First-principles data

## boundary diffusion of Mn in hcp Ru along the (10-11)[1-210] symmetric tilt boundary
RPBE results
remark: the same calculation in r2SCAN missed its lab check
E_segr vs the solute in its ground-state site in bulk Ru (<0 = bound): -0.25 eV

## C diffusion along the coincidence interface of Ru(0001) with Ta-terminated WC-type TaN(0001), periodic interface cell with 16:13 surface cells, 13.9° between the lattices, TaN strain 2.2% × 2.2%
GGA-PBEsol results
remark: the same calculation in r2SCAN missed its lab check; an idealized interface; metastable, as the host can rebuild around the defect
E_segr vs the solute in its ground-state site in bulk Ru (<0 = bound): -2.26 eV

## N diffusion along the coincidence interface of Ru(0001) with Si-terminated 3C-SiC(111), matched at 4:3 surface cells, rotated by 30°, SiC strained by 1.4% and 1.4%
RPBE results
remark: the same calculation in r2SCAN missed its lab check; an idealized interface
E_segr vs the solute in its ground-state site in bulk Ru (<0 = bound): -1.79 eV

## sulfur interfacial diffusion at the coincidence-lattice interface of Ru(0001) against N-terminated TiN(111), periodic interface cell with 16:13 surface cells, 13.9° between the lattices, TiN strain 0.3% × 0.3%
GGA-PBEsol results
remark: the same calculation in r2SCAN missed its lab check; an idealized interface
E_segr vs the solute in its ground-state site in bulk Ru (<0 = bound): -1.71 eV